DFT results

* clean Cu(111), C atom (in C2H6N; bonded to 3 H and N; one of 2 alike) of the adsorbed product of the step SiMe3* → SiMe2* + Me* (earlier: SiMe3(NMe2) dissociates at its bond to NMe2), surface coverage 1.14 nm⁻²: r2SCAN ΔSCF on r2SCAN+rVV10 geometries (remark: not checked against measurements; the product may have lower forms) C 1s BE shift from C attached to 3 H and one N in TMSDMA vapor, after addition of the adsorbate-free substrate's work function -1.25 eV, initial-state contribution to the C 1s core-level shift relative to C bonded to 3 H and N in gas-phase SiMe3(NMe2), with the work function of the adsorbate-free surface added 1.21 eV, core-hole screening contribution to the C 1s BE shift with respect to C bonded to 3 H and one N in the free Me3SiNMe2 molecule, with the pre-adsorption work function added -2.46 eV
* Ir(111), with a quarter layer of O in fcc hollows (2×2), C atom (in CH3; bonded to 3 H, and to O of the surface) of reacted SiMe3(NMe2) (split into C4H12NSi (on Ir and O) and CH3 (on O)), coverage 0.98 per nm²: r2SCAN ΔSCF on r2SCAN+rVV10 geometries (remark: not checked against measurements; other products may be lower) C 1s BE shift from C attached to 3 H and one Si in TMSDMA vapor, after addition of the adsorbate-free substrate's work function 2.18 eV, initial-state contribution to the C 1s core-level shift relative to C bonded to 3 H and Si in gas-phase SiMe3(NMe2), with the work function of the adsorbate-free surface added 4.04 eV, core-hole screening contribution to the C 1s BE shift with respect to C bonded to 3 H and one Si in the free Me3SiNMe2 molecule, with the pre-adsorption work function added -1.86 eV
* bare, unpassivated amorphous InGaZnO4, C atom (in C2H6Ga; bonded to 3 H and Ga; C-Ga 1.97 Å) of reacted GaMe3 (split into C2H6Ga (on O) and CH3 (on Ga)), surface coverage 0.86 nm⁻²: PBEsol ΔSCF on r2SCAN+rVV10 geometries (remark: not checked against measurements; one small patch, and a learned potential made the glass; other products may be lower) C 1s binding energy shift with respect to C bound to 3 H and one Ga in gaseous trimethylgallium 0.18 eV
* m-ZrO2, C_{O}–F_{O} pair, charge -1, on the O site with 4 Zr at 2.15 to 2.27 Å and the O site with 3 Zr at 2.05 to 2.16 Å, atom: C with 4 Zr at 2.12 to 2.16 Å, 1 F at 2.61 Å and 2 O at 2.70 to 2.74 Å, part of the defect: PBEsol ΔSCF on r2SCAN geometries (remark: such values missed their lab check; less sure, as charge may have moved towards the hole) ΔEB(C 1s) relative to C_i (q = +4) -10.80 eV
* (101) surface of α-cristobalite SiO2 with a single-silanol density of 4.9 nm⁻², C atom (in C4H11O2Si; bonded to 2 H and 2 C) of the adsorbed product of the step O-Si(nPr)(OMe)2* + H2O → O-Si(nPr)(OH)(OMe)* + MeOH (earlier: Si(nPr)(OMe)3 binds at O-H and loses OMe as MeOH), surface coverage 0.61 nm⁻²: r2SCAN ΔSCF on r2SCAN+rVV10 geometries (remark: not checked against measurements; the product may have lower forms) core-level C 1s binding-energy shift (relative to C bonded to 2 H and 2 C in gaseous Si(nPr)(OMe)3) -0.18 eV, initial-state part of the C 1s shift (relative to C bonded to 2 H and 2 C in gaseous Si(nPr)(OMe)3) 0.40 eV, final-state (screening) part of the C 1s shift (relative to C bonded to 2 H and 2 C in gaseous Si(nPr)(OMe)3) -0.58 eV
* bare W(110), C atom (bonded to H, 2 C and Ru, and to W of the surface; one of 2 alike) of intact adsorbed Ru(EtCp)2, coverage 0.88 per nm²: RPBE ΔSCF on r2SCAN+rVV10 geometries (remark: not checked against measurements; partly dissociated, with a bond stretched by over 18%) C 1s BE shift from Ru(EtCp)2 vapor (reference atom: C bonded to H, 2 C and Ru, with heavy neighbors at 1.43, 1.43 and 2.18 Å), with the work function of the surface before adsorption added -0.62 eV
* bare (10-10) face of AlN, C atom (in C2H3O2; bonded to 2 O and C) of reacted acetic acid (split into C2H3O2 (on Al) and H (on N)), surface coverage 1.08 nm⁻²: HSE06 ΔSCF on r2SCAN+rVV10 geometries (remark: not checked against measurements; other products may be lower; less sure, as electrons probably drifted into a level that the hole pulls down) C 1s BE shift (reference: C attached to C and 2 O in AcOH vapor) -1.14 eV
* hydroxylated α-Al2O3(0001), with 15.3 bridging OH per nm², C atom (in C9H24HfN3; bonded to 2 H, N and C; one of 3 alike) of the adsorbed product of the step O-H* + Hf(NEtMe)4 → O-Hf(NEtMe)3* + HNEtMe, coverage 0.73 per nm²: HSE06 ΔSCF on r2SCAN+rVV10 geometries (remark: not checked against measurements; the product may have lower forms) ΔBE(C 1s) vs. gas-phase TEMAHf (reference C bonded to 2 H, N and C) -1.59 eV
* diamond cubic Si, Te_{Si}–C_{i} pair, charge +2, atom: C with 4 Si at 1.80 to 1.95 Å, part of the defect: r2SCAN ΔSCF (remark: such values missed their lab check; one k-point can split like atoms by about 0.3 eV) ΔEB(C 1s) relative to C_Si (q = 0) -0.48 eV, C 1s initial-state CLS vs. C_Si (q = 0) -0.54 eV, core-hole screening contribution to the C 1s binding-energy shift with respect to substitutional C_Si with charge 0 0.06 eV
* bare Rh(111), C atom (bonded to 3 C and Ru; C-C 1.45 to 1.51 Å, C-Ru 2.29 Å) of intact adsorbed Ru(EtCp)2, coverage 1.01 per nm²: r2SCAN ΔSCF on r2SCAN+rVV10 geometries (remark: not checked against measurements; partly dissociated, with a bond stretched by over 18%) core-level C 1s binding-energy shift (relative to C bonded to 3 C and Ru in gaseous Ru(EtCp)2, after adding the adsorbate-free surface's work function) -0.89 eV, initial-state part of the C 1s shift (relative to C bonded to 3 C and Ru in gaseous Ru(EtCp)2, after adding the adsorbate-free surface's work function) 1.56 eV, final-state (screening) part of the C 1s shift (relative to C bonded to 3 C and Ru in gaseous Ru(EtCp)2, after adding the adsorbate-free surface's work function) -2.45 eV
* clean CoSi2(111) with the surface stacking sequence Si/Co/Si, C atom (bonded to H and 2 C; one of 5 alike) of intact adsorbed MgCp2, surface coverage 0.91 nm⁻²: RPBE ΔSCF on r2SCAN+rVV10 geometries (remark: not checked against measurements; partly dissociated, with a bond stretched by over 18%) core-level C 1s binding-energy shift (relative to C bonded to H, 2 C and Mg in gaseous MgCp2, after adding the adsorbate-free surface's work function) -0.76 eV
* bare Mo(110), C atom (bonded to H, 2 C and Mo; one of 6 alike) of intact adsorbed Mo(C6H6)2, coverage 0.89 per nm²: r2SCAN ΔSCF on r2SCAN+rVV10 geometries (remark: not checked against measurements; partly dissociated, with a bond stretched by over 18%; at best metastable, as a reacted form is lower) core-level C 1s binding-energy shift (relative to C bonded to H, 2 C and Mo in gaseous Mo(C6H6)2, after adding the adsorbate-free surface's work function) -0.71 eV, initial-state part of the C 1s shift (relative to C bonded to H, 2 C and Mo in gaseous Mo(C6H6)2, after adding the adsorbate-free surface's work function) 1.57 eV, final-state (screening) part of the C 1s shift (relative to C bonded to H, 2 C and Mo in gaseous Mo(C6H6)2, after adding the adsorbate-free surface's work function) -2.28 eV
* bare (100) face of MgO, C atom (bonded to 2 H, N and C; one of 4 alike) of intact adsorbed Zr(NEtMe)4, surface coverage 0.71 nm⁻²: HSE06 ΔSCF on r2SCAN+rVV10 geometries (remark: not checked against measurements) core-level C 1s binding-energy shift (relative to C bonded to 2 H, N and C in gaseous Zr(NEtMe)4) -0.71 eV
* β-Si3N4(0001) (6.0 NH2/nm², 6.0 NH/nm²), C atom (in C4H12NSi; bonded to 2 H, N and C; one of 2 alike) of the adsorbed product of the step N-H* + SiH2(NEt2)2 → N-SiH2(NEt2)* + HNEt2, surface coverage 0.67 nm⁻²: PBEsol ΔSCF on r2SCAN+rVV10 geometries (remark: not checked against measurements; the product may have lower forms) core-level C 1s binding-energy shift (relative to C bonded to 2 H, N and C in gaseous SiH2(NEt2)2) -1.26 eV
* bare (100) face of TiN, C atom (bonded to H and 2 C, and to Ti of the surface; C-C 1.36 to 1.48 Å, C-surface Ti 2.74 Å; one of 2 alike) of intact adsorbed pyridine, surface coverage 0.86 nm⁻²: PBEsol ΔSCF on r2SCAN+rVV10 geometries (remark: not checked against measurements) core-level C 1s binding-energy shift (relative to C bonded to H and 2 C in gaseous pyridine, 1.39 and 1.39 Å from its heavy neighbours, after adding the adsorbate-free surface's work function) -3.44 eV
* clean Ru(0001), C atom (in C2H5; bonded to 3 H and C; one of 2 alike) of reacted GaEt3 (split into C2H5Ga (on Ru) and 2 × C2H5 (on Ru)), surface coverage 0.99 nm⁻²: PBEsol ΔSCF on r2SCAN+rVV10 geometries (remark: not checked against measurements; other products may be lower) C 1s binding energy shift relative to C bonded to 3 H and C in gas-phase triethylgallium, after adding the work function of the adsorbate-free surface -0.54 eV
* HfO2(-111) (monoclinic, hydroxylated, 2.3 terminal OH nm⁻² + 2.3 bridging OH nm⁻²), C atom (in CH3O; bonded to 3 H and O) of reacted SiMe3(OMe) (split into C3H9Si (on O) and CH3O (on Hf)), surface coverage 0.76 nm⁻²: HSE06 ΔSCF on r2SCAN+rVV10 geometries (remark: not checked against measurements; other products may be lower) core-level C 1s binding-energy shift (relative to C bonded to 3 H and O in gaseous SiMe3(OMe)) -0.94 eV
* clean Al(111), C atom (bonded to 3 H and N; one of 2 alike) of intact adsorbed SiMe3(NMe2), surface coverage 0.91 nm⁻²: RPBE ΔSCF on r2SCAN+rVV10 geometries (remark: not checked against measurements; the hole is probably overscreened in this small cell) C 1s BE shift from C attached to 3 H and one N in TMSDMA vapor, after addition of the adsorbate-free substrate's work function -0.74 eV
* bare (110) face of RuAl, C atom (bonded to 2 H, N and C; one of 2 alike) of intact adsorbed HNEt2, surface coverage 1.00 nm⁻²: RPBE ΔSCF on r2SCAN+rVV10 geometries (remark: not checked against measurements; the hole is probably overscreened in this small cell) core-level C 1s binding-energy shift (relative to C bonded to 2 H, N and C in gaseous HNEt2, after adding the adsorbate-free surface's work function) -0.42 eV
* diamond (C), Si_{C}–H_{i} pair, charge +1, atom: C with 3 C at 1.52 Å and 1 Si at 1.72 Å, 1.7 Å from the defect: PBEsol ΔSCF on r2SCAN geometries (remark: such values missed their lab check) C 1s core-level shift (CLS) referenced to the ideal bulk crystal -0.48 eV
* clean Co(0001), C atom (in C2H5; bonded to 3 H and C, and to Co of the surface) of reacted EtI (split into C2H5 (on Co) and I (on Co)), surface coverage 1.19 nm⁻²: r2SCAN ΔSCF on r2SCAN+rVV10 geometries (remark: not checked against measurements; other products may be lower) core-level C 1s binding-energy shift (relative to C bonded to 3 H and C in gaseous EtI, after adding the adsorbate-free surface's work function) -1.36 eV, initial-state part of the C 1s shift (relative to C bonded to 3 H and C in gaseous EtI, after adding the adsorbate-free surface's work function) 1.45 eV, final-state (screening) part of the C 1s shift (relative to C bonded to 3 H and C in gaseous EtI, after adding the adsorbate-free surface's work function) -2.81 eV
* H-terminated Si0.5Ge0.5(100)-(2×1) (one H per dimer atom), C atom (in CH3; bonded to 3 H, and to Si of the surface) of reacted CH2 (turned into CH3 (with H from the slab, on Si)), surface coverage 0.82 nm⁻²: PBEsol ΔSCF on r2SCAN+rVV10 geometries (remark: not checked against measurements; one random arrangement of the alloy; other products may be lower) C 1s CLS relative to C coordinated to 4 H in an isolated CH4 molecule -2.06 eV